otherwise H-terminated Si(001)-2×1, band of the Sn-Si stretch of SiH2 bonded to Cl and Sn (one mode per cell) at the reacting site after the step SiH2Cl2(g) → SiH2Cl* + Cl* (at the two atoms of one dimer (bare Si and bare Sn)), 2.4 nm² cell
functional: r2SCAN+rVV10
remark: the product may have lower forms
harmonic vibrational wavenumber ν̃: 301 cm-1
harmonic wavenumber ν̃ of the deuterated analogue (D instead of H): 289 cm-1

(101)-oriented alpha-cristobalite SiO2 with 4.9 Q3 Si-OH surface sites per nm², band of the symmetric Si-N stretch of N bonded to two C and Si (one mode per cell) at the reacting site after the step O-H* + SiMe2(NMe2)2 → O-SiMe(NMe2)2* + CH4, 1.6 nm² cell
functional: PBEsol
remark: such values missed their lab check in r2SCAN+rVV10; the product may have lower forms; less sure, as it couples to atoms that were held
harmonic vibrational wavenumber ν̃: 555 cm-1

hydroxylated monoclinic HfO2(-111), with 2.3 terminal OH and 2.3 bridging OH per nm², band of the bend of OH bonded to two Hf (the lower in wavenumber of 2 such; 2 modes per cell) at the reacting site before the step O-H* + Hf(OMe)4 → O-Hf(OMe)3* + MeOH, 1.3 nm² cell
functional: r2SCAN+rVV10
remark: such values missed their lab check in r2SCAN+rVV10
intensity-weighted ⟨ν̃_harm⟩: 936 cm-1
harmonic wavenumber ν̃ of the deuterated analogue (D instead of H): 679 cm-1

β-Si3N4(0001) with 6.0 NH2 and 6.0 NH per nm², band of the scissor of NH2 bonded to two Si (one mode per cell) at the reacting site after the step N-H* + MoF6 → N-MoF5* + HF, 1.5 nm² cell
functional: rev-vdW-DF2
remark: such values missed their lab check in r2SCAN+rVV10; the product may have lower forms
harmonic vibrational wavenumber ν̃: 1545 cm-1